Simulation summary

TaNb2Te5 (C2/m) by rev-vdW-DF2 => E_f -0.4 eV/atom
Sc3TiPd4Sb4 (P-43m) by r2SCAN => K0 107 GPa
In₂WO₇ (I4/m) by r²SCAN+rVV10 => E_f -1.8 eV/atom
Si3As2Se3 (P21) by r²SCAN+rVV10 => E_f -0.3 eV/atom